Computed values

[HISS] Si vacancy with added 4 H near the interface of nitrided SiO2 on 4H-SiC(11-20), 2.2 Å into the 4H-SiC from interface 1 (remark: one site in one model; a nearby site is lower; a lower state of another sort isn't counted; not checked against measurements): binding energy (positive if bound) relative to 4 free H atoms (Fermi level at the CBM of 4H-SiC) = 13.99 eV